Computed values

crystal & space group & system & method & result \\
\hline
Ti2NbZn & Fm-3m & (111) surface & r²SCAN+rVV10 & surface energy 2.25 J/m² \\
ZrHSe & P$\bar{6}$m2 & - & r²SCAN+rVV10, from the Fermi surface & mean plasma frequency 5.81 eV \\
Y$_3$InO$_6$ & R$\bar{3}$ & - & r²SCAN0 & electronic permittivity 3.46; lowest optical vibration at Γ 101 cm⁻¹; highest vibration at Γ, with the longitudinal shift 652 cm⁻¹ \\
Sc$_4$C$_2$S & Cmcm & - & r²SCAN & formation energy -1.09 eV per atom \\
CaNi$_2$Ge$_2$ & I4/mmm & - & r²SCAN+rVV10 & volume 16.2 Å³ per atom \\
KMn$_4$Se$_8$ & R$\bar{3}$m & - & Boltzmann equation in r²SCAN & mean width of the phonons, as a share of their frequency, in r2SCAN at 300 K 2.4 % \\
Cu$_2$ZnSnSe$_2$S$_2$ & Pmn2$_1$ & - & HSE & theoretical least direct gap 1.05 eV \\
Y3Si6N11 & P4bm & - & a photodiode's simulation (drift-diffusion, with HSE06's gap and AMSET on r²SCAN's bands) & photodiode bandwidth 0.73 GHz; bandwidth-efficiency product 0.73 GHz; saturation current density 65.4 A/cm²; quantum efficiency at 193 nm 100 % \\
SmTmO$_3$ & Pnma & - & r²SCAN+rVV10 & density 8.76 g/cm³; energy above competing phases 22 meV/atom \\
CdGa4Sb4S & R3m & temperature: 300 & Boltzmann equation in the hybrid HSE06 & mean lattice thermal conductivity at 300 K by the Boltzmann equation in HSE06 11.75 W/(m K); lattice thermal conductivity in its worst direction at 300 K by the Boltzmann equation in HSE06 9.04 W/(m K); ratio of the best direction's lattice thermal conductivity to the worst's at 300 K by the Boltzmann equation in HSE06 1.45; mean width of the phonons, as a share of their frequency, at 300 K by the Boltzmann equation in HSE06 0.82 %; share of the lattice thermal conductivity that is tunnelling between modes at 300 K by the Boltzmann equation in HSE06 0.76 % \\
Sr2VCl6 & P21/c & - & r²SCAN+U & shear modulus 14 GPa; Young's modulus 37 GPa \\
Sc$_2$Cu$_5$Al$_5$ & Pmmm & - & r²SCAN & volume 15.2 Å³ per atom \\